DD-RSH-CAM predicts that a missing Te atom in Bi₃LaTe₆ in P2₁/m (2e Wyckoff site, (x, y, z) = (0.12, 0.25, 0.48)) (remark: further charges may be stable) has a (2+/0) level relative to the valence band maximum of 0.48 eV and a (2+/0) level's depth below the conduction band minimum of 0.59 eV.
r2SCAN+rVV10 gives the (010) surface of Cd4Te3S in Pmn21 (ending in Cd over Te) a calculated band gap energy at the crystal face of 1.22 eV.
r2SCAN+rVV10 predicts that a self-trapped hole (STH) in AuSeO₃Cl in P1̄ has a self-trapping energy EST of 0.12 eV, an energy level above the valence band maximum of 0.57 eV, a distortion energy E_dist of 0.45 eV and an activation energy for hopping of 0.12 eV.
r2SCAN+U predicts that a random alloy of GdV0.125Al0.875O3 in Pnma has a formation energy of -3.61 eV/atom.
r²SCAN predicts that a (11̄0)-oriented MoSb₂O₆ surface in P1̄ (outermost layer O, subsurface MoSb₂, O and 2 O, from the bulk band edges) has a valence band maximum below the vacuum level of 6.53 eV.
r2SCAN with HSE06 band edges gives a missing Cr atom in Cr₂GaRbO₈ in C2/m a (2+/+) level relative to the valence band maximum of 1.05 eV, a (2+/+) level's depth below the conduction band minimum of 2.72 eV, a (+/0) level relative to the valence band maximum of 2.85 eV, a (+/0) level's depth below the conduction band minimum of 0.92 eV, a (0/-) level relative to the valence band maximum of 3.34 eV and a (0/-) level's depth below the conduction band minimum of 0.42 eV.
r²SCAN predicts that a (103)-oriented Au₂V₃ surface in I4/mmm (outermost layer a half layer of V, subsurface V and Au) has an outward shift δz of outer V atoms with respect to mid-slab of -0.29 Å.
PBE0 gives the H interstitial complexed with a Ta-on-Hf substitution in ordered Hf₀.₅Zr₀.₅O₂ in Pc (ordered alloy) a (2+/0) level relative to the valence band maximum of 4.16 eV, a (0/-) level relative to the valence band maximum of 5.15 eV and a (-/2-) level relative to the valence band maximum of 5.31 eV.